When the reaction ZrCp2Cl2* + H* → ZrCp2Cl* + HCl* on Al-terminated D023-ZrAl3(110) is calculated with RPBE//rev-vdW-DF2 (remark: this method puts whole depositions too far uphill), the reaction energy relative to isolated adsorbed species, without coadsorbate interactions is 1.37 eV. When the reaction cyclo[C(CH3)(SiH2)CHCHCHCH]* → cyclo[C(CH3)(SiH)CHCHCHCH]* + H* on Si-terminated HfSi(210) (axes b < c < a) is calculated with rev-vdW-DF2 (remark: not checked against measurements), the reaction energy relative to isolated adsorbed species, without coadsorbate interactions is 0.05 eV. We ran optB88-vdW//rev-vdW-DF2 on the reaction Zr(CH3)* + H* → Zr* + CH4* on Si-terminated ZrSi2(021) (axes c < a < b) (remark: this method puts whole depositions too far uphill) and found that its reaction energy relative to isolated adsorbed species, without coadsorbate interactions is 0.30 eV. When SiH3Cl(ad) → SiH3(ad) + Cl(ad) on Co/Si-terminated CoSi(100) precovered with 13.7 × 10¹⁴ Si atoms/cm² (1.17 nm² cell) is calculated with RPBE//rev-vdW-DF2 (remark: not checked against measurements), the reaction energy relative to isolated adsorbed species, without coadsorbate interactions is -1.34 eV.